Task: estimate the DFT (PBE) result for CdZnAl4O8 (F-43m) (+3% uniaxial strain along [110]).
Answer: electron effective mass m* 0.31 m0

Task: estimate the DFT (PBE) result for ordered Ge0.125Si0.875C (P3m1) (ε_[0001] = -1.5%, uniaxial).
Answer: electron effective mass m* 0.35 m0

Q: What does r2SCAN meta-GGA give for Ca2PbSnO6 (I4/m) (at 6 GPa)?
A: The electron effective mass m* is 0.29 m0.

Task: estimate the DFT (PBE) result for Ta3SbO10 (Pm).
Answer: electron effective mass m* 0.62 m0

Task: estimate the DFT (PBE) result for ordered Ge0.5Si0.5O2 (Pmn21) (+2.4% equibiaxial strain in (001), other strain components zero).
Answer: electron effective mass m* 0.31 m0

Q: What does r2SCAN+D3(BJ) give for La3Si2N3O4 (I-4m2) (cell parameters taken from La3Ti2N3O4)?
A: The electron effective mass m* is 0.37 m0.

Q: What does vdW-DF-cx give for rhombohedral BaTiO3 (R3m)?
A: The electron effective mass m* is 0.90 m0.
Measurements on BaTiO3 (phase not stated) find an electron mass of 10 m_e (smallest effective mass, slightly oxygen-deficient).

Task: estimate the DFT-LDA result for In2GaAlO6 (R3).
Answer: electron effective mass m* 0.22 m0

Task: estimate the WC result for ordered KCl0.6Br0.4 (R-3m).
Answer: electron effective mass m* 0.42 m0

Task: estimate the DFT (PBEsol) result for HfWO5 (I4mm).
Answer: electron effective mass m* 0.44 m0

Q: What does DFT (PBE) give for CaPb2TeO6 (Fm-3m)?
A: The electron effective mass m* is 0.35 m0.

Q: What does DFT (PBEsol) give for TlInI2 (P4/mmm)?
A: The electron effective mass m* is 0.27 m0.

Q: What does DFT-LDA give for 3C-carborundum (F-43m) (ε_[001] = +1.2%, uniaxial)?
A: The electron effective mass m* is 0.29 m0.
As measured, unstrained SiC (zincblende, F-43m) has an electron mass of 0.31 m_e.

Task: estimate the DFT (PBEsol) result for K2SeBr6 (potassium hexabromoselenate(IV)) (Fm-3m) (+1% equibiaxial strain in (001), other strain components zero).
Answer: electron effective mass m* 0.32 m0

Task: estimate the RPBE result for LiAsO3 (lithium metaarsenate) (R-3c) (+1% biaxial strain parallel to (0001)).
Answer: electron effective mass m* 0.45 m0

Task: estimate the DFT (PBE) result for PbSi5C6 (P3m1) (remark: doubtful: the gap is so narrow that the bands may be inverted).
Answer: electron effective mass m* 0.45 m0

Task: estimate the PBE+D3(BJ) result for KLiH2S2 (P-4m2) (at 12 GPa).
Answer: electron effective mass m* 0.30 m0

Q: What does PBE+D3(BJ) give for ordered Hf0.75Zr0.25S2 (P2/m) (remark: doubtful)?
A: The electron effective mass m* is 0.56 m0.

Task: estimate the DFT (PBEsol) result for LiAlSn2O6 (R3).
Answer: electron effective mass m* 0.30 m0

Task: estimate the DFT-LDA result for cubic boron monoarsenide (under +1.12% shear between [110] and [001]) (remark: doubtful).
Answer: electron effective mass m* 0.29 m0

Task: estimate the DFT (PBEsol) result for YScGa2O6 (P-3m1) (+3% equibiaxial strain in (10-10), other strain components zero).
Answer: electron effective mass m* 0.33 m0

Task: estimate the rSCAN result for a sheet of InSe (+2% uniaxial strain along a shortest lattice vector).
Answer: electron effective mass m* 0.32 m0

Q: What does PW91 give for 10H-zinc monosulfide (+1.5% biaxial strain parallel to (0001))?
A: The electron effective mass m* is 0.17 m0.
When unstrained ZnS (phase not stated) is measured, the electron mass is 0.28 m_e (at Γ).

Q: What does r2SCAN meta-GGA give for a sheet of Al2SeS?
A: The electron effective mass m* is 0.53 m0.

Q: What does LDA+U give for Pb2TiHfO6 (P4/mmm) (at 2 GPa) (remark: doubtful)?
A: The electron effective mass m* is 0.79 m0.

Q: What does DFT-LDA give for Al3B5N8 (Imm2)?
A: The electron effective mass m* is 0.84 m0.

Task: estimate the PBE+rVV10L+U result for ordered W0.5Mo0.5O3 (Pmm2) ([001] axis strained by +1.5%, remaining dimensions unchanged) (remark: doubtful).
Answer: electron effective mass m* 0.25 m0

Q: What does DFT (PBEsol) give for Ta3NbN4O4 (Cm) (+3% biaxial strain in the (001) plane, other dimensions held)?
A: The electron effective mass m* is 1.15 m0.

Task: estimate the DFT-LDA result for CsKGe2Br6 (Pm).
Answer: electron effective mass m* 0.57 m0

Task: estimate the DFT (PBE) result for MgSnSiO5 (Amm2) (ε_[001] = +2.4%, uniaxial).
Answer: electron effective mass m* 0.33 m0

Task: estimate the DFT (PBE) result for ordered Sc0.5In0.5N (P3m1).
Answer: electron effective mass m* 0.20 m0

Task: estimate the PBE+rVV10L result for ordered Zr0.75Hf0.25O2 (P4/mmm).
Answer: electron effective mass m* 0.84 m0